DFT results

ReMo2PtTe8 in P2/m by optB88-vdW -> cell volume per atom 27 Å³/atom
B2 LiBr by DFT-LDA -> average high-frequency dielectric constant 3.855, long-wavelength refractive index n∞ averaged over polarisation directions 1.964, ne − no 0.000; vs experiment: LiBr (Fm-3m): electronic permittivity 3.2 (from n squared); LiBr (cubic, Fm-3m): refractive index 1.784 (at 589 nm)
GaBP2 in P3m1, +1.6% (11-20) biaxial strain by r2SCAN meta-GGA -> cell volume per atom 16 Å³/atom
C5H10N2Te2 in C2/c by PET-OMat-S+D3(BJ) (machine-learned potential) -> cell volume per atom 10 Å³/atom